Formula & Space group & System & Method & Remark & Result \\
\hline
Ta$_2$Nb$_2$CN$_3$(11$\bar{2}$0) surface & P3m1 & slab thickness = 6.0 Å & GGA-PBE & - & DOS near E$_F$ (about ±0.2 eV) 0.567 states/eV per atom \\
WMoC(11$\bar{2}$0) surface & P3m1 & slab thickness = 6.1 Å & WC & - & DOS near E$_F$ (about ±0.2 eV) 0.823 states/eV per atom \\
PtNiGe(1 0 0) surface & Pmmn & slab thickness = 7.0 Å & vdW-DF-C09 & - & DOS near E$_F$ (about ±0.2 eV) 0.700 states/eV per atom \\
TiOCl & Pmmn & nanosheet, 2-layer slab & r2SCAN+D3(BJ) & - & DOS near E$_F$ (about ±0.2 eV) 0.506 states/eV per atom \\
FeGa & Pm$\bar{3}$m & - & GGA-PBEsol & - & DOS near E$_F$ (about ±0.2 eV) 1.154 states/eV per atom; Fermi-surface average of v$_F$ 2.797 10⁵ m/s; spin polarization around the Fermi energy -73.99 %; maximum site-projected spin moment 0.725 Bohr magnetons \\
V$_2$MoRu(1 1 0) surface & Fm$\bar{3}$m & slab thickness = 6.4 Å & r²SCAN & doubtful: the k-mesh, or the interpolation on it, may be too coarse & DOS near E$_F$ (about ±0.2 eV) 0.757 states/eV per atom \\
MgHg$_2$(0 0 1) surface & C2/m & slab thickness = 20.3 Å & r²SCAN & - & DOS near E$_F$ (about ±0.2 eV) 0.374 states/eV per atom \\
TiS(10$\bar{1}$0) surface & P6$_3$/mmc & slab thickness = 11.3 Å & PBE+rVV10L & - & DOS near E$_F$ (about ±0.2 eV) 0.880 states/eV per atom \\
ZrSi & - & film, in (010) orientation,, ≈8 Å thick, Si → Al substitution at the outermost Si sites & GGA-PBE & - & DOS near E$_F$ (about ±0.2 eV) 0.838 states/eV per atom \\
Au2AgSn & Cmcm & (001) surface, 4.9 Å film & r²SCAN & doubtful & DOS near E$_F$ (about ±0.2 eV) 0.362 states/eV per atom \\
TiSnSe$_4$ & C2/m & nanosheet, 2-layer slab & DFT-LDA & - & DOS near E$_F$ (about ±0.2 eV) 0.240 states/eV per atom \\
CuAl$_3$(11$\bar{2}$0) surface & R$\bar{3}$m & slab thickness = 4.3 Å & GGA-PBEsol & - & DOS near E$_F$ (about ±0.2 eV) 0.419 states/eV per atom \\